Computed values

According to vdW-DF, the (010) surface plane of orthorhombic ordered Sc0.6In0.2Al0.2N (Imm2) (4.5 Å thick film) (remark: doubtful: it includes the strain energy of another functional's geometry) has a surface energy of 0.98 J/m².

According to PET-OMat-S (machine-learned potential), a neutral arsenic antisite on the antimony site (As_Sb) in tetragonal Al3As2Sb (I-4m2) (relative to the pure elements, supercell of 30 atoms) has an E_f of -0.76 eV.

According to DFT-PBEsol, the (100) surface plane of monoclinic GeSiN2O (P21) (4.8 Å thick film) has a valence band maximum below the vacuum level of 6.93 eV.

According to DFT-PBE, MgZnSnO4 (Pmc21) has a harmonic average of the effective mass of holes over crystal directions of 2.217 m_e.

At the r2SCAN+rVV10 level, the (11-20) surface plane of trigonal VTiHfN3 (P3m1) (6.1 Å thick film) (remark: doubtful) shows a work function Φ of 3.31 eV.

At the DFT-PBE level, Al substituting for Sn in SnSi2O6 (C2) (1 in 4) shows a lattice parameter a of 9.368 Å, a b-axis length of 4.973 Å, a lattice constant c of 5.744 Å, a ⟨d⟩ from the doped site to its 4 NNs of 1.758 Å and a relative change in volume per atom of -0.138 %.

According to DFT-PBE, trigonal PdTe2 (palladium ditelluride) (P-3m1) (remark: doubtful: it includes the strain energy of another functional's geometry) has a formation enthalpy of -0.27 eV per atom. Experiment gives it a formation enthalpy of -75.75 kJ/mol (298.15 K, solution calorimetry).

According to DFT (LDA), the (001) surface plane of tetragonal Mo2W (I4/mmm) (4.7 Å thick film) has a DOS within ~0.2 eV of EF of 2.034 states/eV per atom.